Simulation summary

| Formula | System | Functional | Remark | Intrinsic coercive field for forward switching, from the steepest slope of the energy path [MV/cm] | Backward intrinsic coercive field (maximum-slope estimate from the switching path) [MV/cm] |
|---|---|---|---|---|---|
| Hf0.5Zr0.5O2, polar orthorhombic phase (Pca21) | (011) film at +2% biaxial strain, one quasi-random Hf16Zr16O64 cell, uniform polarization reversal with the polar and spacer layers swapping roles | PBEsol | the same calculation in r2SCAN+rVV10 missed its lab check; real films switch at far lower fields | 13.4 | 12.9 |
| polar orthorhombic (Pca21) ZrO2 with Al on 6.25% of the cation sites and compensating vacancies on 1.56% of the O sites, with the dopants filling adjacent cation planes in turn, normal to the polar phase's b axis | stress-free, Zr30Al2O63 cell, uniform polarization reversal with oxygen crossing the cation planes, through Pbcm | LDA | the same calculation in r2SCAN+rVV10 missed its lab check; real films switch at far lower fields | 14.3 | 16.3 |
| polar orthorhombic (Pca21) Hf0.5Zr0.5O2 with Ti on 12.5% of the cation sites | (111) film at 0% biaxial strain, one quasi-random Hf14Zr14Ti4O64 cell, uniform polarization reversal with the polar and spacer layers swapping roles | PBEsol | the same calculation in r2SCAN+rVV10 missed its lab check; another path to the same state is lower; real films switch at far lower fields | 9.0 | 9.7 |
| Pca2₁ HfO2 with 6.25% Lu on cation sites, compensated by vacancies on 1.56% of O sites | (111) film at 0% biaxial strain, one quasi-random Hf30Lu2O63 cell, uniform polarization reversal through the tetragonal structure | r2SCAN+rVV10 | this method missed its lab check; real films switch at far lower fields | 15.2 | 14.6 |
| wurtzite-phase ZnO in which sulfur occupies 8.33% of the anion positions | stress-free, Zn48O44S4 cell, uniform polarization reversal through the layered hexagonal structure | r2SCAN+rVV10 | this method missed its lab check; real films switch at far lower fields | 22.2 | 22.2 |
| Pca2₁ HfO2:N (3.12% anion-site substitution, 1.56% of O sites vacant for charge compensation) | (111) film at 0% biaxial strain, Hf32O61N2 cell, uniform polarization reversal with oxygen crossing the cation planes, through Pbcm | LDA | the same calculation in r2SCAN+rVV10 missed its lab check; real films switch at far lower fields | 22.0 | 21.4 |
| Sc- and W-codoped o-Hf0.5Zr0.5O2 (Pca2₁), Sc at 6.25% and W at 3.12% of the cation sublattice | stress-free, one quasi-random Zr15Hf14Sc2WO64 cell, uniform polarization reversal through the tetragonal structure | r2SCAN+rVV10 | this method missed its lab check; real films switch at far lower fields | 15.7 | 11.8 |
| Y- and W-codoped o-ZrO2 (Pca2₁), Y at 6.25% and W at 3.12% of the cation sublattice | stress-free, one quasi-random Zr29Y2WO64 cell, uniform polarization reversal with the polar and spacer layers swapping roles | r2SCAN+rVV10 | this method missed its lab check; real films switch at far lower fields | 8.2 | 8.5 |
| Hf0.5Zr0.5O2:Sn (Pca2₁, Sn on 6.25% of cation sites) | (111) film at +2% biaxial strain, one quasi-random Hf15Zr15Sn2O64 cell, uniform polarization reversal with the polar and spacer layers swapping roles | r2SCAN+rVV10 | this method missed its lab check; another path to the same state is lower; real films switch at far lower fields | 11.1 | 11.2 |
| polar o-phase (Pca21) ZrO2 containing uncompensated O vacancies at a site concentration of 3.12% | (111) film at -2% biaxial strain, Zr32O62 cell, uniform polarization reversal through the tetragonal structure | PBEsol | the same calculation in r2SCAN+rVV10 missed its lab check; real films switch at far lower fields | 9.0 | 10.6 |
| La- and Ta-codoped o-Hf0.5Zr0.5O2 (Pca2₁), La at 6.25% and Ta at 6.25% of the cation sublattice | (001) film at 0% biaxial strain, one quasi-random Hf14Zr14La2Ta2O64 cell, uniform polarization reversal with oxygen crossing the cation planes, through Pbcm | r2SCAN+rVV10 | this method missed its lab check; real films switch at far lower fields | 15.8 | 15.3 |
| polar orthorhombic (Pca21) ZrO2 with La on 6.25% of the cation sites and compensating vacancies on 1.56% of the O sites | (001) film at -1% biaxial strain, one quasi-random Zr30La2O63 cell, uniform polarization reversal with oxygen crossing the cation planes, through Pbcm | PBEsol | the same calculation in r2SCAN+rVV10 missed its lab check; real films switch at far lower fields | 15.1 | 14.3 |
| polar orthorhombic (Pca21) Hf0.5Zr0.5O2 with N on 1.56% of the anion sites and F on 1.56% of the anion sites | stress-free, one quasi-random Hf16Zr16O62NF cell, uniform polarization reversal through the tetragonal structure | LDA | the same calculation in r2SCAN+rVV10 missed its lab check; real films switch at far lower fields | 14.9 | 14.3 |